## scheelite-type MoSrO4, Ir_Sr, site fraction 1/4
r2SCAN results
total spin moment m_s of the cell: 1 Bohr magnetons
largest atomic spin magnetic moment: 0.583 Bohr magnetons

## trigonal CdYCsBr6 (P312, no. 149), neutral Br_i, supercell size: 27 atoms
optPBE-vdW results
total spin moment m_s of the cell: 1 Bohr magnetons
largest atomic spin magnetic moment: 0.354 Bohr magnetons